Simulation summary

When Au substituting for Cu in CuF3 (space group R-3c) (1 in 8) is calculated with PBEsol, the substitution energy is 1.13 eV.
We ran optB88-vdW on an In-for-Zn substitution in BaPtZn intermetallic (space group #194) (1 of 12 replaced) (remark: doubtful: it includes the strain energy of another functional's geometry) and found that its substitution energy is 0.34 eV.
We ran HSE06 on Cd substituting for In (site 1 of 2) in In2AlAs3 (space group P63mc) (1 in 16) (remark: doubtful: it includes the strain energy of another functional's geometry) and found that its substitution energy is 1.09 eV.
We ran HSE06 on a Ni-for-Pt substitution in BaPtCu intermetallic (space group #187) (1 of 8 replaced) and found that its substitution energy is 1.80 eV.